r2SCAN+rVV10 with HSE06 band edges run on cubic NaCl(100) on tetragonal Cu₂ZnSnS₄(100) finished: VBM of the film relative to the substrate = -1.99 eV, CBM of the film relative to the substrate = 3.37 eV